| crystal | symmetry | case | method | remark | result |
|---|---|---|---|---|---|
| hexagonal lanthana | P-3m1 | Si on the La site adjacent to N on the O site (Si_La–N_O), charge +3, spin 1/2, on the O site with 4 La at a mean 2.39 Å, about C1 symmetry, nucleus: La with 6 O at 2.30 to 2.71 Å and 1 N at 2.71 Å, 2.71 Å from the atom with the most spin | DD-PBE0 on HSE06 geometries | - | net spin on the atom (in its Voronoi cell) 0.002 electrons |
| Au_Si–H complex near the interface of HfO2/SiO2 on Si0.75Ge0.25(001) strained to Si | - | 3.0 Å inside Si0.75Ge0.25 from interface 1, the top Si0.75Ge0.25 (001) surface capped by SiO2 | HSE06 hybrid DFT | one site in one model | net spin moment (charge state +1) 1 μB; largest Hirshfeld spin of one atom, on Si (charge state +1) 0.24 μB |
| tantalum | P4_2/mnm | bound vacancy–helium pair, the lowest of the inequivalent Ta sites, He next to 2 Ta, including the vacancy's formation, He taken from He gas | RPBE on rescaled r2SCAN geometries | not checked against measurements | solution energy (without zero-point energy) 4.79 eV; solution energy (with zero-point energy from r2SCAN) 4.85 eV |
| (100) surface of LiF | - | ligand transfer F* + CH3COCl → Cl* + CH3COF, which hands Cl to a top Li atom (originally bonded to 5 F), surface unit cell of 1.18 nm² | rev-vdW-DF2//r2SCAN+rVV10 | not checked against measurements | adsorption energy before reaction (negative if bound) -0.30 eV; reaction energy (from the separated reactants to the separated products) 0.25 eV; reaction energy (from the separated reactants to the adsorbed products, before desorption) -0.16 eV; desorption energy of the gaseous product 0.41 eV |
| the reaction H2O2* → OOH* + H* on Pt(111) | - | - | r2SCAN+rVV10//rev-vdW-DF2 | not checked against measurements | reaction energy (each species adsorbed separately) 0.01 eV |
| titanium | P6_3/mmc | close-packed steps, alternately of type A and type B, between (0001) terraces, vicinal (01-16) (terrace width 7.5 Å), single-layer steps of two alternating kinds, no reconstruction, Ti site with CN 10 (cutoff 3.41 Å) | GGA-PBEsol | - | outward displacement from the bulk site (normal to the vicinal surface) -0.04 Å; mean change in its bond lengths from the bulk -0.3 %; centre of its occupied d states (relative to the Fermi level) -1.12 eV |
| sigma-5 (210)[001] symmetric tilt grain boundary in fcc Al with H impurity | - | Al substitutional site, 0.3 Å off the boundary plane, 1 solute/0.89 nm² | r2SCAN meta-GGA | this method missed its lab check; the solute relaxes over 1 Å off that site | segregation energy from an interstitial site in bulk Al (negative if bound) -0.11 eV |
| amorphous Ga-Zn-O with Ga:Zn = 5:1 | - | O atom (bonded to 1 Ga and 2 Zn; 2.65 Å from the defect) at interstitial H (charge -1; as H on metal; nearest metals Zn at 1.6 Å, Ga at 1.7 Å, Ga at 3.0 Å, Ga at 3.1 Å and Ga at 3.6 Å) | r2SCAN meta-GGA | not checked against measurements; a learned potential made the glass; usually not the lowest form at this charge; without the cell's charged background, about 0.2 eV higher per unit of positive charge; with the core hole its sign may differ | initial-state O 1s binding-energy shift (relative to its element's mean in the defect-free film) -0.77 eV; initial-state O 1s binding-energy shift (relative to the same atom without the defect) -0.19 eV |
| reaction Hf(MeCp)(CH3)* → Hf(MeCp)* + CH3* on Si-terminated HfSi(210) (axes b < c < a) | - | - | RPBE//rev-vdW-DF2 | this method puts whole depositions too far uphill | reaction energy (each species adsorbed separately) 1.06 eV |
| β-silicon nitride | P6_3/m | Ti on the Si site adjacent to C on the Si site (Ti_Si–C_Si), lowest formation energy configuration for each q | r2SCAN meta-GGA | the supercell may bias an open shell's anisotropy; not checked against measurements | slope of the formation energy with tensile biaxial strain in the (001) plane (charge -1, Fermi level at the valence band top) -163 meV/%; slope of the formation energy with tensile strain under uniaxial stress along [100] (charge -1, Fermi level at the valence band top, minimum over orientations) -174 meV/%; slope of the formation energy with tensile strain under uniaxial stress along [100] (charge -1, Fermi level at the valence band top, maximum over orientations) 41 meV/% |
| solid AlCe(OtBu)7 | - | molecular crystal, space group R3, 1 formula unit per primitive cell | rev-vdW-DF2 | - | mean Al-O bond length 1.764 Å; mean Ce-O bond length 2.333 Å; mean bridged Al-Ce distance 3.022 Å; shortest intermolecular H-H contact 2.31 Å; shortest intermolecular C-H contact 2.89 Å; shortest intermolecular C-C contact 3.80 Å |
| ZrO2(-111) (monoclinic, hydroxylated, bridging OH at 4.5 nm⁻²) | - | surface Zr atom (bonded to 6 O, and to C of the adsorbate; 1.6 Å below the adsorbate-free surface's top heavy atom) beside intact adsorbed CO, coverage = 0.75/nm2 | r2SCAN on r2SCAN+rVV10 geometries | - | Bader charge of Zr (ground state) 2.62 e; Bader charge of Zr (with the core hole, counting its charge) 2.68 e |